{"formula": "In5P2As2Sb", "sg": "R3m, #160", "xc": "DFT-PBEsol", "shear modulus (Hill average) [GPa]": 25.30, "Young's modulus (Hill average) [GPa]": 65.91, "elastic constant C11 [GPa]": 93.56, "elastic constant C12 [GPa]": 40.00, "elastic constant C13 [GPa]": 32.55, "elastic constant C33 [GPa]": 103.7}
{"formula": "NbTa5C6", "sg": "P-3m1, #164", "xc": "PET-OMat-S (machine-learned potential)", "shear modulus (Hill average) [GPa]": 174.5, "Young's modulus (Hill average) [GPa]": 441.4, "elastic constant C11 [GPa]": 533.1, "elastic constant C12 [GPa]": 183.2, "elastic constant C13 [GPa]": 221.6, "elastic constant C33 [GPa]": 493.7}
{"formula": "MgPb2SnSe2S2", "sg": "P2/m, #10", "xc": "DFT-PBEsol", "shear modulus (Hill average) [GPa]": 30.13, "Young's modulus (Hill average) [GPa]": 77.27, "highest zone-centre vibration of the computed cell [cm⁻¹]": 221.6, "Poisson's ratio (Hill average)": 0.282, "longitudinal speed of sound in a polycrystal [km/s]": 3.887, "transverse speed of sound in a polycrystal [km/s]": 2.141}
{"formula": "PbH2CdO2Cl2", "sg": "P3m1", "xc": "MACE-MPA-0 (machine-learned potential)", "shear modulus (Hill average) [GPa]": 6.96, "Young's modulus (Hill average) [GPa]": 18.94, "elastic constant C11 [GPa]": 55.85, "elastic constant C12 [GPa]": 32.28, "elastic constant C13 [GPa]": 17.57, "elastic constant C33 [GPa]": 15.97}
{"formula": "Sn3Ge3SeS3Te2", "sg": "Cm, #8", "xc": "DFT-PBEsol", "shear modulus (Hill average) [GPa]": 21.84, "Young's modulus (Hill average) [GPa]": 55.16, "highest zone-centre vibration of the computed cell [cm⁻¹]": 218.6, "energy of mixing from Sn3Ge3Se4Te2 and Sn3Ge3S4Te2 in the Cm structure [meV/atom]": -0.177, "Poisson's ratio (Hill average)": 0.263, "longitudinal speed of sound in a polycrystal [km/s]": 3.457}
{"formula": "Ga2Al2P3Sb", "sg": "Amm2", "xc": "GFN1-xTB (tight binding)", "shear modulus (Hill average) [GPa]": 33.41, "Young's modulus (Hill average) [GPa]": 86.25, "Poisson's ratio (Hill average)": 0.291, "Vickers hardness (empirical estimate) [GPa]": 5.045, "longitudinal speed of sound in a polycrystal [km/s]": 5.531, "transverse speed of sound in a polycrystal [km/s]": 3.004}
{"formula": "Ca4Sc2Ga4O13", "sg": "I-42m, #121", "xc": "DFT-PBEsol", "shear modulus (Hill average) [GPa]": 22.86, "Young's modulus (Hill average) [GPa]": 63.00, "highest zone-centre vibration of the computed cell [cm⁻¹]": 712.2, "energy of mixing from Ca4Sc6O13 and Ca4Ga6O13 in the I-43m structure [meV/atom]": 4.922, "Poisson's ratio (Hill average)": 0.378, "longitudinal speed of sound in a polycrystal [km/s]": 5.986}
{"formula": "RbAg2AuS2", "sg": "C2/m", "xc": "PET-OMat-S (machine-learned potential)", "shear modulus (Hill average) [GPa]": 5.01, "Young's modulus (Hill average) [GPa]": 12.89, "Poisson's ratio (Hill average)": 0.288, "longitudinal speed of sound in a polycrystal [km/s]": 1.826, "transverse speed of sound in a polycrystal [km/s]": 0.997, "elastic Debye temperature [K]": 105.5}